Simulation summary

| Formula | System | Method | Hirshfeld partial charge on the Cu atom of the first product [e] | C–H internuclear separation for the new bond in the second-listed product [Å] | C–H Mayer bond order in the second product (new bond) | Hirshfeld charge of the carbon atom in the second product [e] |
|---|---|---|---|---|---|---|
| gas-phase reaction of copper N,N'-dimethylacetamidinate, Cu(Me-amd), with CH3 to form Cu(CH3NC(CH3)NCH2) and CH4 | Me-amd: N,N'-dimethylacetamidinate | ωB97X-D3(BJ) | 0.34 | 1.10 | 1.00 | -0.17 |